First-principles data

CoGeW (space group #189); r²SCAN; heat of formation 0.12 eV/atom
PbZnCd2SSe3 (space group Pm); SCAN+rVV10; heat of formation -0.59 eV/atom
Fe2O9Sr3Ti (space group #164); PBEsol+DMFT; largest long-lived d-shell local moment in the paramagnetic state 3.763 Bohr magnetons; largest equal-time local magnetic moment of any d shell 3.924 Bohr magnetons
KO6RuTe (space group #149), neutral Ru interstitial, 27-atom cell, from the pure elements; SOGGA11 (remark: not the ground state; doubtful: it includes the strain energy of another functional's geometry); E_form 0.55 eV
CoPt3Ni4 (space group P4/mmm), Fe substituting for Pt (site 1 of 2), 16.7% Fe; PBEsol+DMFT; largest long-lived d-shell local moment in the paramagnetic state 2.743 Bohr magnetons; largest equal-time local magnetic moment of any d shell 2.920 Bohr magnetons
Ag3O (space group P-31m), neutral O vacancy, 24-atom cell; MS0; density of states within about 0.4 eV of the Fermi energy 0.145 states/eV per atom
Cu2C3S3 (space group P-1), Re substituting for S (site 1 of 3), 1 in 12; GGA-PBEsol; ⟨d_NN⟩ at the dopant site 1.983 Å; volumetric strain based on volume per atom -4.320 %
Pb3S2Te (space group #15), In replacing Pb (site 1 of 2), 1 in 18; LDA (remark: doubtful: it includes the strain energy of another functional's geometry); substitution energy E_sub 0.61 eV
Al5Co4Pt (space group #123); GGA-PBEsol; density of states within about 0.4 eV of the Fermi energy 0.425 states/eV per atom
Br2Cl2Re (space group #71), neutral Br interstitial, 30-atom cell; MGGAC; net magnetic moment of the simulation cell (spin only) 1 Bohr magnetons; largest on-site spin moment 1.539 Bohr magnetons
As2Cr (space group #12); GGA-PBEsol; V/N 14.8 Å³/atom
Hg2Te3Zn (space group #156), Li replacing Hg (site 1 of 2), 1 in 8; OFR2 (remark: doubtful: it includes the strain energy of another functional's geometry); substitution energy E_sub -0.98 eV